DFT results

two-atom system of uncharged Li and Zn in free space, lowest state found, E(AB) − E(A) − E(B) | scalar-relativistic LDA (remark: not checked against measurements) | two-body interaction energy at 2.2 Å separation 0.000 eV | two-body interaction energy at 2.4 Å separation -0.216 eV | two-body interaction energy at 2.6 Å separation -0.304 eV
two-atom system of uncharged La and Hg in free space, lowest state found, E(AB) − E(A) − E(B) | scalar-relativistic PBE0 (remark: not checked against measurements) | two-body interaction energy at 2.6 Å separation 0.241 eV | two-body interaction energy at 2.8 Å separation -0.175 eV | two-body interaction energy at 3 Å separation -0.316 eV
two-atom system of uncharged As and Cd in free space, lowest state found, E(AB) − E(A) − E(B) | scalar-relativistic LDA (remark: not checked against measurements) | two-body interaction energy at 1.3 Å separation 43.48 eV | two-body interaction energy at 1.4 Å separation 27.73 eV | two-body interaction energy at 1.5 Å separation 17.61 eV | two-body interaction energy at 1.6 Å separation 11.02 eV | two-body interaction energy at 1.8 Å separation 3.856 eV | two-body interaction energy at 2 Å separation 0.847 eV
two-atom system of uncharged Li and C in free space, lowest state found, E(AB) − E(A) − E(B) | scalar-relativistic MP2 (remark: not checked against measurements) | two-body interaction energy at 1.2 Å separation 2.499 eV | two-body interaction energy at 1.3 Å separation 0.501 eV | two-body interaction energy at 1.4 Å separation -0.832 eV | two-body interaction energy at 1.5 Å separation -1.692 eV